Formula	Symmetry	Method	Remark	Energy of mixing from TlAsF4 and TlPF4 in the C2 structure [meV/atom]
Tl2AsPF8	C2	hybrid DFT (HSE06)	doubtful: it includes the strain energy of another functional's geometry	4.188